Calculated properties

1. gas-phase reaction GaEt3 + H2O → GaEt2(OH) + C2H6: ωB97M(2)//PBE0-D3(BJ) (remark: not checked against measurements; the barrier from the reactants' complex may be much higher) ΔH^‡ at 298 K for one step, referenced to isolated reactants 44.0 kJ mol⁻¹
2. a-InGaZnO4 model prepared by cooling at 3 K/ps, H atom (of a hydroxyl; nearest O at 0.982 and 1.85 Å; its O has Ga at 1.95 Å (which has 5 O), In at 2.14 Å (6 O)) at interstitial H (charge +1; as a hydroxyl; nearest metals Ga at 2.3 Å, Ga at 2.7 Å, In at 2.8 Å, Zn at 2.9 Å and In at 3.0 Å): LAK on r2SCAN geometries (remark: such values missed their lab check, which had only other elements; a learned potential made the glass; includes a lasting rearrangement of the glass) C_Q(²H) 0.243 MHz, EFG asymmetry parameter η 0.04